r2SCAN+SOC + Boltzmann transport with a constant mean free path predicts that Mg2Pd (Fd-3m) (r2SCAN structure) (remark: the same calculation in r2SCAN missed its lab check) has a Hall carrier concentration n$_H$ at 295 K (from the magnitude of the mean R$_H$) of 18.3 ×10²² cm⁻³ and a Hall-effect mobility at 295 K per nm of carrier mean free path of 0.203 cm²/Vs.